Computed values

PBEsol gives Pt3Si2Zn3 (Pmmm) (at 4 GPa) a longest distance from Si to its first shell of neighbours of 2.777 Å and a change in volume of -2.166 %.